Simulation summary

Calculations on La2ScInO (P4/mmm) with MACE-MPA-0 (machine-learned potential) yield a K_0 of 71 GPa.

Calculations on Zr2Ta2Cu (I4/mmm, #139) with PET-OMAD-S (machine-learned potential) yield a K_0 of 128 GPa.

Calculations on CsAgMgTe2 (I-4m2, #119) with PET-OMat-S+D3(BJ) (machine-learned potential) yield a K_0 of 24 GPa.

With PET-OMAD-S (machine-learned potential), we obtain for ZrV3C2N2 (Pmmm, #47) a K_0 of 275 GPa.